Simulation summary

According to band alignment (HSE06, as a correction to r²SCAN+rVV10), the (102) surface of Ga4GeSb2Te (I-42m) (remark: about 0.3 eV more on a face of like energy) has a HSE06 driving force for water oxidation at pH 7 of -0.46 eV and a lesser of the H₂ and O₂ evolution margins in neutral water at the lowest-energy facet with the HSE06 hybrid functional of -0.46 eV.

At the band alignment (HSE06, as a correction to r²SCAN+rVV10) level, the (100) surface of RuGe (P213) (remark: about 0.4 eV more on a face of like energy) shows a HSE06 driving force for water oxidation at pH 7 of -0.69 eV and a lesser of the H₂ and O₂ evolution margins in neutral water at the lowest-energy facet with the HSE06 hybrid functional of -0.69 eV.

At the band alignment (HSE06, as a correction to r²SCAN+rVV10) level, the (001) face of stannite Cu₂SiTe₄Zn (I4̄2m) (remark: about 0.3 eV more on a face of like energy) shows a HSE06 driving force for water oxidation at pH 7 of -0.48 eV and a lesser of the H₂ and O₂ evolution margins in neutral water at the lowest-energy facet with the HSE06 hybrid functional of -0.48 eV.

According to band alignment (HSE06, as a correction to r²SCAN+rVV10), the (001) face of orthorhombic zinc monoarsenide (remark: about 0.4 eV less on a face of like energy) has a HSE06 driving force for water oxidation at pH 7 of -0.44 eV and a lesser of the H₂ and O₂ evolution margins in neutral water at the lowest-energy facet with the HSE06 hybrid functional of -0.44 eV.

According to band alignment (HSE06, as a correction to r²SCAN+rVV10), the (010) face of As₄Sr₃ (Fdd2) (remark: about 0.4 eV more on a face of like energy) has a HSE06 driving force for water oxidation at pH 7 of -1.52 eV and a lesser of the H₂ and O₂ evolution margins in neutral water at the lowest-energy facet with the HSE06 hybrid functional of -1.52 eV.

At the band alignment (HSE06, as a correction to r²SCAN+rVV10) level, the (100) surface of LiInSnSe4 (I-4) (remark: about 0.4 eV less on a face of like energy) shows a HSE06 driving force for water oxidation at pH 7 of 1.79 eV.

According to band alignment (HSE06, as a correction to r²SCAN+rVV10), the (111) face of AgCl₆Cs₂Sc (Fm3̄m) (remark: about 0.8 eV less on a face of like energy) has a HSE06 driving force for water oxidation at pH 7 of 1.77 eV and a lesser of the H₂ and O₂ evolution margins in neutral water at the lowest-energy facet with the HSE06 hybrid functional of 1.77 eV.